vdW-DF-cx run on ScRhNiLi [F-43m] finished: density of states within about 0.2 eV of the Fermi energy = 0.353 states/eV per atom, Fermi velocity averaged over the Fermi surface = 6.516 10⁵ m/s
r2SCAN+SOC run on Ta2Hf2GeSi [P4mm] finished: density of states within about 0.2 eV of the Fermi energy = 0.551 states/eV per atom
HSE06 run on MoAlN2 [I41/amd] finished: density of states within about 0.2 eV of the Fermi energy = 0.273 states/eV per atom
r²SCAN run on HfNbRuZn [I4/mmm] finished: density of states within about 0.2 eV of the Fermi energy = 0.674 states/eV per atom
PBEsol run on TiAu2 [I4/mmm], +2.4% uniaxial strain along [100] finished: density of states within about 0.2 eV of the Fermi energy = 0.585 states/eV per atom, Fermi velocity averaged over the Fermi surface = 2.154 10⁵ m/s, degree of spin polarisation around E_F = 26.09 %, largest on-site spin moment = 0.250 Bohr magnetons, strain energy per atom = -0.738 meV/atom, uniaxial stress (tension positive) = -0.357 GPa
r²SCAN run on Ni7Al [I4/mmm], +1.5% biaxial strain in the (100) plane, other dimensions held finished: density of states within about 0.2 eV of the Fermi energy = 0.950 states/eV per atom, degree of spin polarisation around E_F = -58.76 %, largest on-site spin moment = 0.778 Bohr magnetons, strain energy per atom = 6.352 meV/atom, average in-plane stress (tensile positive) = 6.178 GPa
OFR2 run on TaNb2Au6 [R-3m], at 2 GPa finished: density of states within about 0.2 eV of the Fermi energy = 0.285 states/eV per atom
r²SCAN run on Ba3SrN4I2 [P1] finished: density of states within about 0.2 eV of the Fermi energy = 0.456 states/eV per atom